With r²SCAN+rVV10//rev-vdW-DF2, we obtain for CH$_2$C(C)C(C)CH$_2$O(ads) on O-precovered Ru(0001) with an O areal density of 11.8 × 10^14 cm⁻² (A = 1.02 nm²) (remark: the same calculation in rev-vdW-DF2 missed its lab check on clean surfaces) a formation energy E$_f$ with respect to gaseous CH$_4$, H$_2$O and H$_2$ of 9.89 eV and a change in E$_{ads}$ with respect to the pristine surface (positive = less strongly bound) of 3.38 eV.